Simulation summary

Within r2SCAN meta-GGA, La$_{2}$Ir$_{4}$InAs$_{3}$ [P$\bar{4}$m2] is found to have an average imaginary part of the interband relative permittivity (800–2500 nm) of 22.
NbAl$_{2}$ [Cmmm] was studied in r2SCAN meta-GGA, where its average imaginary part of the interband relative permittivity (800–2500 nm) equals 27.